Calculated properties

wurtzite InN, interstitial H atom, charge state +1; DFT-PBEsol (remark: from a small supercell, whose images affect the defect strongly; the host's gap nearly or wholly closes in this functional; rough, as an atom is too loosely held to be harmonic); stretching force constant between H and N (the nearest N): 31.8 eV/Å²; stretching force constant between H and In (the 3 nearest In): 2.7 eV/Å²; stretching force constant between H and N (the 2nd to 3rd nearest N): -0.2 eV/Å²
Ni substituting for Sc at the Σ5 (210)[001] symmetric tilt grain boundary in L12 Al3Sc, 0.89 solute atoms per nm²; r2SCAN + Landauer transport (remark: this method missed its lab check on pure metals' clean boundaries; may not be converged); specific resistance added to the clean boundary's: 0.31 fΩ m²; specific resistance: 1.84 fΩ m²; mean electron reflection probability: 51.5 %; Landauer conductance per area: 0.2793 ×10¹⁵ S/m²
Ir(211) surface with adsorbed Ir(cyclo[CCHCHCHCH])(C₂H₄)₂; optB88-vdW//rev-vdW-DF2 (remark: the same calculation in rev-vdW-DF2 missed its lab check); formation energy (against Ir(s), CH4(g) and H2(g)): 6.10 eV
aqueous-phase scission of the silicon–oxygen bond in Si(OSiH₃)₂(OH)-OSiH₃ (a molecular model for SiO₂) by the H₂F₃⁻ ion, with 3 extra explicit water molecules and 1 M etchant, via an associative route; ωB97M-V/SMD//B3LYP-D4 (remark: this method missed its lab check; the change with temperature is unreliable); Gibbs energy barrier at 80 °C (largest rise from the reactants or any minimum reached first): 55.8 kJ/mol; log10 of the Eyring rate per bond in s⁻¹ (80 °C, 1 mol/L of etchant): 4.6
a-Ga-Zn-O (cation ratio Ga:Zn = 5:1), Ga atom (bonded to 4 O; 2.48 Å from the defect) at an O vacancy holding one H (charge +1; as H on metal; the missing O was bonded to 3 Ga; nearest metals Ga at 2.0 Å, Ga at 2.4 Å, Ga at 2.5 Å, Ga at 3.1 Å and Zn at 3.5 Å); LAK on r2SCAN geometries (remark: such values missed their lab check; a learned potential made the glass); quadrupole coupling C_Q of ⁷¹Ga: -26.9 MHz
adsorbed CF₂ on the NH-terminated TiN(111) surface, with NH groups occupying all of the next N positions, undissociated, 1.08 molecules/nm²; rev-vdW-DF2 (remark: not checked against measurements; an idealized termination; at best metastable, as a reacted form is lower in r2SCAN+rVV10); adsorption energy (negative if bound): -1.33 eV
the coherent interface of Cu(111) with Ru(0001), matched at 1:1 surface cells, rotated by 0°, Ru strained by -6.5% and -6.5%; RPBE (remark: not checked against measurements; an idealized interface; the partner is strained, as a thick film wouldn't be; a lower structure may exist; the partner has distorted); work of cleaving inside the Cu, leaving its interfacial layer attached: 2.10 J/m²
IrSi-on-IrSi(011) thermal ALD (Si termination, b < a < c, Ir(Me-amd)(CO)₂ first, Si₃H₈ second), doses: 10 Pa for 2 s then 100 Pa for 10 s, with 5 s purges, Me-amd: N,N'-dimethylacetamidinate; a mean-field microkinetic model on optB88-vdW//rev-vdW-DF2 (worse than guessing on published processes) (remark: this model missed its lab check; growth from the precursor alone may be false; the precursor already loosens a ligand as it lands; the model has no sink for the precursor's carbon, so any that stays limits growth; unlimited, CVD-like growth from an endless supply of gas, off the film's composition, with solid C favoured; the amount may depend on the film's assumed reach); net Ir growth per cycle (300 °C): 420 atoms/nm²; net Si growth per cycle (300 °C): 690 atoms/nm²
InGaZnO₄ with an amorphous structure, O atom (bonded to 1 In, 1 Ga and 1 Zn; 3.14 Å from the defect) at interstitial H (charge -1; as H on metal; nearest metals In at 1.9 Å, In at 2.0 Å, Zn at 3.3 Å, Zn at 3.3 Å and Ga at 3.3 Å); DFT-r2SCAN (remark: not checked against measurements; a learned potential made the glass; usually not the lowest form at this charge; without the cell's charged background, about 0.2 eV higher per unit of positive charge; with the core hole its sign may differ); initial-state O 1s binding-energy shift (relative to its element's mean in the defect-free film): -0.08 eV; initial-state O 1s binding-energy shift (relative to the same atom without the defect): 0.06 eV
neutral Cr atom interacting with a neutral Te atom in vacuum, lowest potential curve found, separated-atom asymptote set to zero; scalar-relativistic ωB97M-V (remark: not checked against measurements); interaction energy (0.7 Å apart): 633.4 eV; interaction energy (0.8 Å apart): 396.0 eV; interaction energy (0.9 Å apart): 258.7 eV; interaction energy (1 Å apart): 170.8 eV; interaction energy (1.1 Å apart): 112.3 eV; interaction energy (1.2 Å apart): 73.65 eV
TeO⁺ + Br + 2e⁻ channel in electron ionization of gaseous TeOBr; PBE0-D3(BJ)//ωB97X-D3(BJ) (remark: not checked against measurements); thermochemical threshold energy at 0 K: 11.57 eV
homogeneous gas-phase silylation step Al(CH₃)₂Cl + SiH₄ → Al(SiH₃)(CH₃)Cl + CH₄; PW6B95-D3(BJ)//ωB97X-D3(BJ) (remark: not checked against measurements); reaction enthalpy at 298 K: -4.0 kJ/mol
gaseous BCl3(NH3), name: amminetrichloroboron; B2GP-PLYP-D3(BJ)//ωB97X-D3(BJ) (remark: not checked against measurements; the ion is at best metastable; a dipole-bound anion wouldn't show in this basis); adiabatic electron affinity (the anion is in loosely held pieces): -0.25 eV
bare (110) face of NiAl, O atom (bonded to O, and to Al and Ni of the surface; one of 2 alike) of intact adsorbed O3, areal coverage of 1.08 per square nanometer; RPBE ΔSCF on r2SCAN+rVV10 geometries (remark: its lab check passed, but had no case like this; at best metastable, as a reacted form is lower); core-level O 1s binding energy (from the Fermi level, calibrated to one measured line): 531.41 eV
amorphous indium gallium zinc oxide with an atomic ratio of In:Ga:Zn = 2:1:1, Ga atom (bonded to 4 O; 2.81 Å from the defect) at interstitial H (charge +1; as a hydroxyl; nearest metals Ga at 2.3 Å, In at 2.4 Å, Ga at 2.5 Å, Ga at 2.8 Å and In at 3.0 Å); DFT-r2SCAN (remark: such values missed their lab check; a learned potential made the glass); quadrupole coupling C_Q of ⁷¹Ga: 19.9 MHz; field-gradient asymmetry η: 0.48
hcp Ru bicrystal interface, asymmetric 33° grain boundary, plane pair (1̄ 4̄ 5 14)/(1̄ 5̄ 6 13); DFT-PBEsol (remark: not checked against measurements); grain boundary energy: 2.39 J/m²
rutile TiO2 with 1 Ba for Ti and 2 F for O in 8 formula units, lowest arrangement found, stress-free, space group Imm2, the ideal rutile cell's axes a ≤ b, single domain at 0 K and fixed strain; DFT (LDA) (remark: the same calculation in r2SCAN+rVV10 missed its lab check; the rutile cell is partly reconstructed; undoped rutile TiO2 comes out much too soft); permittivity between fields of ±1 MV/cm (along b): 29.1; polarization induced by 1 MV/cm (along b, in the stiffer sense): 2.47 μC/cm²; energy density stored at 1 MV/cm (along b, in the stiffer sense): 1.22 J/cm³; polarization induced by 1 MV/cm (along b, in the softer sense): 2.50 μC/cm²; energy density stored at 1 MV/cm (along b, in the softer sense): 1.25 J/cm³
mitrofanovite Pt₃Te₄ (R3̄m), structure optimized with r2SCAN; LAK + Boltzmann transport with a constant mean free path (remark: the same calculation in r2SCAN missed its lab check; without dispersion, so weakly bound layers or chains may lie too far apart; so anisotropic that a polycrystal's value can lie far from the mean); apparent carrier density from the size of the mean Hall coefficient at 295 K: 1.33 ×10²² cm⁻³; Hall mobility at 295 K per nm of mean free path: 2.10 cm²/(V s)
aniline adsorbed on amorphous Si3N4 with 4.3 NH2 and 4.3 NH per nm², undissociated, 0.86 molecules/nm²; RPBE-D3//r2SCAN+rVV10 (remark: not checked against measurements; one small patch, and a learned potential made the glass; the surface is metastable, as it has a lower form); adsorption energy (negative if bound): -0.92 eV
hydroxylated anatase TiO2(001), with 4.7 terminal OH per nm², reaction OH* + EtSH → SEt* + H2O (surface group's replacement), 1.28 nm² cell; transition-state theory on HSE06-D3(BJ)//r2SCAN+rVV10 (remark: not checked against measurements; the barrier may be largely the molecule's release from another site; the products lie above the transition state); log10 of the rate of crossing the barrier in s⁻¹ (from the gas at 1 Torr, per free site, 100 °C): -2.1; log10 of the rate of crossing the barrier in s⁻¹ (from the gas at 1 Torr, per free site, 200 °C): -1.4; log10 of the rate of crossing the barrier in s⁻¹ (from the gas at 1 Torr, per free site, 300 °C): -1.0; log10 of the rate of crossing the barrier in s⁻¹ (from the gas at 1 Torr, per free site, 400 °C): -0.7; log10 of the rate constant of crossing the barrier in s⁻¹ (from the adsorbed state, 100 °C): 0.8; log10 of the rate constant of crossing the barrier in s⁻¹ (from the adsorbed state, 200 °C): 3.3
a free-standing (112) film of 8 cation layers cut from tetragonal (P42/nmc) Hf0.5Zr0.5O2, indexed on a 3.6 × 3.6 × 5.2 Å cell, Hf and Zr in alternate planes, at -3% biaxial strain, bare; r2SCAN+rVV10 (remark: not checked against measurements; the film left that phase as it relaxed, and what it became depends on the search); mean bond length in cation layer 1 (counted from the surface, mean of both faces): 2.096 Å; mean bond length in cation layer 2 (counted from the surface, mean of both faces): 2.107 Å; mean bond length in cation layer 3 (counted from the surface, mean of both faces): 2.132 Å; mean bond length in cation layer 4 (counted from the surface, mean of both faces): 2.118 Å
CoSi2 (Fm-3m), free-standing 3.07 nm thick (111) film, 30 atomic layers, both faces Si-terminated and cut 0.77 Å above the next Co layer, with 8.2 H atoms/nm² adsorbed in an ordered layer on the top face; PBEsol on rescaled r2SCAN geometries; density of states at the Fermi level (per atom of the conductor): 0.373 states/(eV atom)
H-terminated Si(110) (one H per top-layer Si atom), reaction Si-H* + B2H6 → Si-B2H5* + H2, 1.25 nm² supercell; optB88-vdW//r2SCAN+rVV10 (remark: r2SCAN+rVV10 missed its lab check on barriers; a lower path may exist); activation barrier (from the adsorbed state): 1.82 eV; transition-state energy (relative to the separated reactants): 1.55 eV
the first transition state in the aqueous cleavage of the Si-N bond of SiF3-NHSiH3 (a cluster model of silicon nitride) by HF2⁻, no further explicit waters, etchant at 1 mol/L, associative path; at this point: Si-F forms; ωB97M-V/SMD//B3LYP-D4; Si-N Wiberg bond order (bond to the leaving group): 0.86; intrinsic atomic orbital charge on the central Si: 2.07 e; intrinsic atomic orbital charge on the leaving N: -1.23 e; Si-F Wiberg bond order (forming bond): 0.04